[LDA] niobium monophosphide (NbP) in I4₁md, (110) slab, slab thickness = 7.0 Å: surface energy = 2.65 J/m2